According to r2SCAN+rVV10, the reaction Zr-O + H2O → Zr-OH + H-O of one molecule with one Zr-O bond in amorphous phase of ZrO$_2$ (at one 1.99 Å bond picked for a low transition state, with the attacked Zr bonded to 6 O, and the leaving O to 2 Zr at an angle of 119° to the bond, with the molecule beside it, before it reacts) (remark: a learned potential made the glass; other bonds change too) has a distance from the attacked Zr to the leaving O of 2.02 Å, a distance from the attacked Zr to the molecule's O of 2.29 Å, a distance from the molecule's O to the transferred H of 0.98 Å and a distance from the leaving O to the transferred H of 2.23 Å.
At the r2SCAN+rVV10 level, the reaction Zr-O + HF → Zr-F + H-O of one molecule with one Zr-O bond in amorphous phase of Zr$_2$Al$_2$O$_7$ (at one 2.38 Å bond picked as typical, with the attacked Zr bonded to 7 O, and the leaving O to 1 Al and 3 Zr at angles of 87°, 90° and 129° to the bond, in the product) (remark: a learned potential made the glass; other bonds change too; the molecule splits at another bond first) shows a distance from the attacked Zr to the leaving O of 3.57 Å, a distance from the attacked Zr to the molecule's F of 2.35 Å, a distance from the molecule's F to the transferred H of 3.24 Å and a distance from the leaving O to the transferred H of 0.99 Å.